Simulation summary

crystal	symmetry	system	functional	remark	result
alpha-quartz SiO2	P3221	Al on Si's site next to F on O's site, charge +1, spin 1/2, about C1 symmetry, nucleus: O with 1 Si at 1.65 Å and 1 Al at 1.72 Å, with the most spin	HSE06 hybrid DFT	HSE06, which gave the structure, may spread the hole too far; the sign means little, as η is near 1	¹⁷O CQ 7.27 MHz; EFG asymmetry parameter η 0.97
m-hafnia	-	indium substitutional on hafnium, charge +1, spin 1, about C1 symmetry, nucleus: O with 2 Hf at 2.14 to 2.29 Å and 1 In at 2.21 Å, with the most spin	r²SCAN on HSE06 geometries	a lower, rearranged state exists	¹⁷O CQ -11.0 MHz; Voronoi atomic spin population ρ 0.701 electrons
monoclinic zirconium dioxide	-	arsenic substitutional on zirconium, charge -2, spin 1/2, about C1 symmetry, nucleus: O with 3 Zr at 2.06 to 2.16 Å, 2.97 Å from the atom with the most spin	r²SCAN on HSE06 geometries	this charge is never the stable one	¹⁷O CQ 0.76 MHz; Voronoi atomic spin population ρ 0.019 electrons
InGaZnO4 (IGZO)	P2/m, monoclinic	complex of a nitrogen substitutional on oxygen and a zinc vacancy defect, Ga and Zn ordered in rows, charge -2, spin 1/2, on the O site with 2 Ga and 2 Zn at a mean 2.03 Å, about Cs symmetry, nucleus: O with 1 Ga at 2.06 Å and 3 In at 2.18 to 2.20 Å, 2.79 Å from the atom with the most spin, mean of 2 alike	r²SCAN on HSE06 geometries	-	¹⁷O CQ -0.68 MHz; Voronoi atomic spin population ρ 0.023 electrons
zinc-blende gallium arsenide	F-43m, cubic	oxygen substitutional on arsenic, charge 0, spin 1/2, about C3v symmetry, nucleus: O with 3 Ga at 2.01 Å, part of the defect, 3.03 Å from the atom with the most spin	r²SCAN on HSE06 geometries	this charge is never the stable one	¹⁷O CQ 6.82 MHz; Voronoi atomic spin population ρ 0.085 electrons
alpha-Al2O3	R-3c	N on O's site next to interstitial H, charge -1, spin 1/2, about C1 symmetry, nucleus: O with 4 Al at 1.86 to 1.97 Å and 1 H at 2.02 Å, 2.02 Å from the atom with the most spin	r²SCAN on HSE06 geometries	this charge is never the stable one	¹⁷O CQ 2.15 MHz; Voronoi atomic spin population ρ 0.052 electrons
HfZrO4 (HZO)	Pc, monoclinic	oxygen self-interstitial, polar orthorhombic phase, Hf and Zr in alternate (001) planes, charge -1, spin 1/2, about C1 symmetry, nucleus: O with 1 Zr at 2.05 Å and 2 Hf at 2.05 to 2.19 Å, 2.37 Å from the atom with the most spin	r²SCAN on HSE06 geometries	this charge is never the stable one	¹⁷O CQ 1.01 MHz; Voronoi atomic spin population ρ 0.020 electrons
β-gallium(III) oxide	C2/m, monoclinic	cobalt substitutional on gallium, charge +1, spin 1/2, on the Ga site with 6 O at a mean 2.00 Å, about Cs symmetry, nucleus: O with 1 Co at 1.87 Å and 2 Ga at 1.87 to 1.99 Å, 1.87 Å from the atom with the most spin, mean of 2 alike	HSE06 hybrid DFT	the sign means little, as η is near 1	¹⁷O CQ 6.85 MHz; EFG asymmetry parameter η 0.95
anatase TiO2	I41/amd	Cu on Ti's site, charge +2, spin 5/2, about Cs symmetry, nucleus: O with 1 Cu at 2.01 Å and 2 Ti at 2.08 to 2.16 Å, 2.01 Å from the atom with the most spin, mean of 2 alike	r²SCAN on HSE06 geometries	a lower, rearranged state exists	¹⁷O CQ -11.3 MHz; Voronoi atomic spin population ρ 0.971 electrons
rutile tin dioxide	-	complex of a fluorine substitutional on oxygen and a tin vacancy defect, charge -2, spin 1/2, about C1 symmetry, nucleus: O with 3 Sn at 2.07 to 2.08 Å, 2.63 Å from the atom with the most spin	r²SCAN on HSE06 geometries	-	¹⁷O CQ 5.26 MHz; Voronoi atomic spin population ρ 0.082 electrons
bixbyite indium(III) oxide	-	complex of a nitrogen substitutional on oxygen and a silicon substitutional on indium, charge +1, spin 1/2, on the In site with 6 O at a mean 2.19 Å, about C1 symmetry, nucleus: O with 1 Si at 1.68 Å and 2 In at 2.47 to 2.48 Å, 2.74 Å from the atom with the most spin	r²SCAN on HSE06 geometries	this charge is never the stable one	¹⁷O CQ -4.49 MHz; Voronoi atomic spin population ρ 0.041 electrons
β-silicon nitride	-	complex of an oxygen substitutional on nitrogen and the oxygen interstitial, charge 0, spin 1/2, on the N site with 3 Si at a mean 1.73 Å, about Cs symmetry, nucleus: O with 1 Si at 1.64 Å, part of the defect and with the most spin	r²SCAN on HSE06 geometries	-	¹⁷O CQ -9.86 MHz; Voronoi atomic spin population ρ 0.614 electrons